{"compound": "Ca2HgTeO6", "space_group": "#4", "system": "spin-restricted", "method": "DFT (r2SCAN)", "theoretical density [g/cm^3]": 6.41, "atomisation energy per atom [eV per atom]": 4.38}
{"compound": "La2MnPdO6", "space_group": "P21/c", "method": "r2SCAN+U", "theoretical density [g/cm^3]": 7.07}
{"compound": "Y6Ni2Sn", "space_group": "#71", "method": "DFT (r2SCAN)", "theoretical density [g/cm^3]": 5.50, "signed distance to the hull of all other phases (positive above) [meV atom⁻¹]": 35, "atomisation energy per atom [eV per atom]": 4.55}
{"compound": "Tb4O4BrCl3", "space_group": "P4mm", "method": "DFT (PBE)", "theoretical density [g/cm^3]": 5.81, "signed distance to the hull of all other phases (positive above) [meV atom⁻¹]": 31}